DFT results

compound & space group & system & theory & remark & result \\
\hline
orthorhombic TiSi (titanium monosilicide) & Pnma & dissolved Ga, rich limits from the elemental reference phases or the onset of spontaneous vacancy formation, neglecting secondary compound phases & optB86b-vdW on r²SCAN geometries & the same calculation in r2SCAN missed its lab check & equilibrium activation energy Q for diffusion via Si vacancies in the Ti-rich limit, measured from its lowest-energy site 4.06 eV; activation energy for Si-vacancy-mediated diffusion at equilibrium under Si-rich conditions, referenced to the most stable site 5.60 eV \\
extra germanium atom in amorphous SiOₓ where x = 1.5 & - & charge: 0, configurational average over supercells & DFT (r2SCAN) & not checked against measurements; the glass is a bond-switching model; an electronic state is unsure & effective migration barrier over 10 Å, measured from the lowest site 2.44 eV \\
zinc blende Al0.67Sc0.33N with Mg on 8.33% of the cation sites and Si on 8.33% of the cation sites & - & stress-free, one quasi-random Al24Sc16Si4Mg4N48 cell & HSE06 on r²SCAN+rVV10 geometries & this method missed its lab check & calculated bandgap (counting any defect levels) 3.40 eV \\
bare Mo(110) & - & surface Mo atom (bonded to 10 Mo, and to N and Mo of the adsorbate; 0.1 Å above the adsorbate-free surface's top heavy atom; one of 2 alike) beside intact adsorbed Mo(NMe2)4, coverage 0.89 per nm² & r²SCAN+rVV10 & partly dissociated, with a bond stretched by over 18% & shortest Mo–Mo bond length 2.70 Å; max. Mo-Mo bond distance 3.20 Å; molybdenum–nitrogen bond distance to the adsorbate 2.18 Å; distance from Mo to the bonded Mo atom of the adsorbate 2.79 Å \\
amorphous Ga$_2$O$_3$ & - & Ga atom (bonded to 4 O; 3.85 Å from the defect) at an O vacancy holding one H (charge +1; as H on metal; the missing O was bonded to 3 Ga; nearest metals Ga at 1.9 Å, Ga at 1.9 Å, Ga at 2.2 Å, Ga at 3.2 Å and Ga at 3.4 Å) & DFT (r2SCAN) & such values missed their lab check; a learned potential made the glass; the sign means little, as η is near 1 & C_Q(⁷¹Ga) -16.3 MHz; quadrupolar asymmetry parameter η$_Q$ 0.95 \\
fourth transition state in the aqueous cleavage of the Si-N bond of SiF3-NHSi(OH)3 (a cluster model of silicon nitride) by F⁻ & - & 3 further explicit waters, etchant at 1 mol/L, associative path; at this point: Si-N breaks & B3LYP-D4/C-PCM & - & length of the Si–N bond to the leaving group 3.015 Å; imag. freq. (abs. value) 68 cm-1 \\
cubic ZrN (zirconium nitride) & Fm$\bar{3}$m & He trapped at a vacancy of N, helium with 3 Zr and 3 N in its coordination shell & DFT (r2SCAN) & rough, from a coarse k-mesh & V$_{rel}$ 4.1 Å^3 \\
amorphous Ga-Zn oxide (Ga:Zn = 5:1) & - & Ga atom (bonded to 4 O; 3.80 Å from the defect) at an O vacancy holding one H (charge +1; as H on metal; the missing O was bonded to 3 Ga; nearest metals Ga at 1.6 Å, Ga at 1.9 Å, Ga at 3.0 Å, Ga at 3.2 Å and Ga at 3.6 Å) & LAK on r²SCAN geometries & such values missed their lab check; a learned potential made the glass; includes a lasting rearrangement of the glass & C_Q(⁷¹Ga) -17.6 MHz \\
TaBr5 adsorbed on Si-terminated TaSi2(10-12) precovered with 13.8 H per nm² & - & 1.53 nm² cell & rev-vdW-DF2 & this method missed its lab check on clean surfaces; it may split as it lands; an adsorbed state may be short-lived; the clean surface was searched harder than the layer; it binds differently on the clean surface & change in adsorbate binding energy from the clean surface (positive = weakened, negative = strengthened) 1.08 eV \\
gas-phase ligand exchange Ta((CH3)3CN)(N(CH3)2)3 + SiH2Cl2 → TaH((CH3)3CN)(N(CH3)2)2 + SiHCl2N(CH3)2 & - & - & transition-state theory with Eckart tunneling on PBE0-D3(BJ)//ωB97X-D3(BJ) & not checked against measurements & log₁₀[k$_∞$(100 °C)/(cm³ molec⁻¹ s⁻¹)] -19.5; log₁₀[k$_∞$(200 °C)/(cm³ molec⁻¹ s⁻¹)] -18.7; log₁₀[k$_∞$(300 °C)/(cm³ molec⁻¹ s⁻¹)] -18.2; log₁₀[k$_∞$(400 °C)/(cm³ molec⁻¹ s⁻¹)] -17.8 \\
ferroelectric orthorhombic hafnium oxide & - & complex of Sr substituting for Hf and N substituting for O, charge -1, at a 3-fold site of O, C1 symmetry, atom: the defect's N, with 1 O, 3 Hf and 1 Sr as neighbours & DFT (r2SCAN) & - & single-atom spring constant k$_{max}$ along the stiffest direction with all other atoms clamped 26.4 eV/Å²; second-largest eigenvalue of the single-atom Hessian (all other atoms frozen) 19.0 eV/Å²; lowest eigenvalue of the single-atom Hessian (all other atoms frozen) 6.32 eV/Å² \\
tetragonal TiAl (titanium aluminide) & P4/mmm & cleavage on the (110) plane, CuAu-type (L1_0), complementary Al and Ti terminations, layers 1.41 Å apart before cleavage & DFT (r2SCAN) & - & bonds cut per unit area of the cleavage plane 52.5 per nm²; longitudinal stiffness coefficient C$_{nnnn}$ along the plane normal n 213 GPa \\
adsorbate-free Cu$_2$O(111) & - & etch step *Cu + *OH + HCl(g) → *Cu-Cl + H2O(g) (HCl turning OH into H2O; once the site has reacted with 1 HCl), cell area 1.24 nm² & r²SCAN+rVV10 & not checked against measurements; other bonds change too; the surface is metastable, as it has a lower form & E$_{ads}$ of the reactant (negative if bound) -0.47 eV; reaction energy from separated reactants to separated products -1.06 eV; reaction energy from separated reactants to separated products at the most favorable site found -1.06 eV; energy change on forming the adsorbed products from the separated reactants -1.43 eV; energy required to desorb the volatile reaction product 0.37 eV \\
a-InGaZnO (In:Ga:Zn = 4:1:1) & - & H that isn't a hydroxyl's at an O vacancy holding one H (charge 0; with one electron trapped on metals) & DFT (r2SCAN) & not checked against measurements; a learned potential made the glass; such forms are almost never the stable ones; most sites may ionize in a larger cell; some sites aren't minima in HSE06; some sites ionize in HSE06; some sites have a separate and much higher structure than the next lower charge's & average isotropic ¹H HFCC for 10 sites 40 MHz; A$_{iso}$(¹H) (min. of 10 sites) 9.0 MHz; maximum ¹H Fermi contact term among 10 sites 102 MHz; 1σ width of the distribution of ¹H isotropic hyperfine couplings over 10 sites 34 MHz \\
reaction AlH(EtCp)* → Al(EtCp)* + H* on Al-terminated NiAl(100) & - & - & RPBE//rev-vdW-DF2 & this method puts whole depositions too far uphill; an adsorbate's ring lies on the surface, and has nearly left its metal & energy change of the surface reaction, each species adsorbed on its own 0.00 eV \\
a-SiO$_2$ with OH:Si = 1:6 (Si$_{36}$O$_{75}$H$_6$ cell) & - & reaction Si-O + HBr → Si-Br + H-O of one molecule with one Si-O bond, for the bond with the lowest-lying transition state identified & PBE0-D3(BJ) on r²SCAN+rVV10 geometries & barely checked against measurements; the glass is a bond-switching model; probably about 0.2 eV too low, to judge by coupled cluster on molecules; a higher saddle may lie on the way & transition-state energy above the molecule's lowest state beside the bond 1.11 eV \\